At the PET-OMAD-S (machine-learned potential) level, YTlBr₄ (Cmmm) (under uniaxial strain of +2.25% in the [001] direction) shows a V/N of 38 A^3/atom.

According to DFT (r2SCAN), SrCaRu2O6 (Imm2) (+1.5% uniaxial strain along [100]) has a distance from Ru to its farthest first-shell neighbor of 2.001 angstrom and an average lateral strain of -0.424 %.

At the PET-OMAD-S+D3(BJ) (machine-learned potential) level, SnPtS₄ (P-3m1) (remark: doubtful: it relaxed to a cell whose proportions differ from the given one's by over 8%) shows a V/N of 18 A^3/atom.

At the DFT (r2SCAN) level, LuIn₃ (Pm-3m) (remark: doubtful) shows a Fermi velocity averaged over the Fermi surface of 7.630 10⁵ m/s.